{"compound": "AgAlSiSe4", "space_group": "I-4", "system": "Si vacancy", "method": "r2SCAN+rVV10 with HSE06 band edges", "remark": "further charges may be stable", "300 K emission peak width (FWHM) for capture of a CBM electron by the 0 charge state [eV]": 0.52}